First-principles data

1. tetragonal AlInP<sub>2</sub> (P-4m2), substitutional gallium on the aluminum site: DD-RSH-CAM stable dopant charge state q (the only one) 0.00 e
2. cubic AlP, argon in an interstitial position: HSE06 (remark: a lower state may be missing; this method missed its lab check) stable dopant charge state q (the only one) 0.00 e
3. cubic CdTe, substitutional magnesium on the cadmium site: r2SCAN+rVV10 with HSE06 band edges stable dopant charge state q (the only one) 0.00 e
4. MgZnSe2 (P-4m2), S on Se's site, an ordered alloy: r2SCAN+rVV10 with HSE06 band edges stable dopant charge state q (the only one) 0.00 e
5. Ga3AlP4 (P-43m), In on Al's site, an ordered alloy: HSE06 stable dopant charge state q (the only one) 0.00 e
6. wurtzite CdSe (P6<sub>3</sub>mc), substitutional beryllium on the cadmium site: HSE06 stable dopant charge state q (the only one) 0.00 e
7. Mg3CdTe4 (P-43m), Se on Te's site, an ordered alloy: HSE06 stable dopant charge state q (the only one) 0.00 e